DFT results

We ran r²SCAN+rVV10 on WMo3Te2Se6 (P-6m2) and found that its first-order pressure coefficient of the electronic gap is 20.0 meV/GPa, its calculated volumetric deformation potential of the energy gap is -0.76 eV, its calculated aV (lowest direct gap) is -2.02 eV and its inverse volume compressibility is 37.9 GPa. We ran DFT-r2SCAN on SrCuAu₄In₂ (R3̄m, rhombohedral) and found that its ε2^inter(3 eV) is 8.5 and its ε2^inter(5 eV) is 4.5. When HfPd₆Bi (P4/mmm, tetragonal) is calculated with DFT-r2SCAN, the maximum ρλ over the transport axes is 34.4 ×10⁻¹⁶ Ω m². We ran DFT-HSE06 on AgMo₃O₆(PO₄)₂ (P2₁/m, monoclinic) and found that its calculated smallest direct band-gap energy Eg,dir is 2.35 eV. When Mn₃Pt₁₂Al (P4/mmm, tetragonal) is calculated with DFT-r2SCAN, the maximum ρλ over the transport axes is 12.3 ×10⁻¹⁶ Ω m² and the charge-current spin polarization Pj is 12 %. When Mn4(C2O4)(PO4)2·2H2O (P21/c) is calculated with r²SCAN+U+rVV10, the E_above_hull is 39 meV per atom and the mass density is 2.98 g/cm3. When Au₉InSn₂ (P1̄, triclinic) is calculated with DFT-HSE06, the calculated bandgap is 0.00 eV. When Ca₆Ag₃N (P2₁/c, monoclinic) is calculated with DFT-r2SCAN, the average Ca Bader charge is 1.31 e, the average Ag Bader charge is -1.92 e and the average N Bader charge is -2.13 e. When ScRu₂Sn (P4/mmm, tetragonal) is calculated with DFT-r2SCAN, the ε2^inter(0.5 eV) is 22, the ε2^inter(0.75 eV) is 9.6, the ε2^inter(1 eV) is 6.9, the ε2^inter(1.25 eV) is 8.3, the ε2^inter(1.5 eV) is 12 and the ε2^inter(2 eV) is 18. When Sr₂NiRuO₆ (I4/m, tetragonal) is calculated with r²SCAN+U, the color coordinate L* is 66, the CIELAB a* (+ red, − green) is -5, the colour coordinate b* is -3 and the chroma C* is 6. We ran DFT-r2SCAN on MgHf₂MnIr₂Al₂ (P4̄m2, tetragonal) and found that its average Mg Bader charge is 1.55 e, its average Hf Bader charge is 1.42 e, its average Mn Bader charge is 0.15 e, its average Ir Bader charge is -3.54 e and its average Al Bader charge is 1.27 e. We ran r²SCAN+U on Ca2MnO4 (Pbam) and found that its main component Vzz of the EFG tensor at Ca is -4.34 ×10²¹ V/m², its asymmetry parameter of the electric field gradient at Ca is 0.55, its magnitude of the Ca quadrupole coupling constant is 4.28 MHz, its highest pure quadrupole resonance frequency of calcium is 0.888 MHz, its main component Vzz of the EFG tensor at Mn is -9.26 ×10²¹ V/m² and its asymmetry parameter of the electric field gradient at Mn is 0.33. We ran r²SCAN+U on PbCrF₄ (I4/mcm, tetragonal) and found that its magnetic moment at the Cr site is 3.06 μB. When Ir5Ga (Cmmm) is calculated with DFT-r2SCAN, the unscreened free-carrier plasma energy ħω_p is 4.36 eV, the lowest of the three principal unscreened plasma energies is 3.45 eV, the plasmonic figure of merit −ε′/ε″ at 633 nm is 0.22, the αs (opaque sample) is 31 %, the visible light transmittance of a 10 nm film is 10 % and the hyperbolic bandwidth is 0.00 eV. We ran DFT-r2SCAN on Cs₂Pu₂F₇ (Cmmm, orthorhombic) and found that its closest Pu–F contact distance is 2.42 Å and its closest Cs–F contact distance is 2.87 Å. When Ca₃Al₂N₄ (Pnna, orthorhombic) is calculated with DFT-r2SCAN, the effective mass of electrons is 0.45 m0.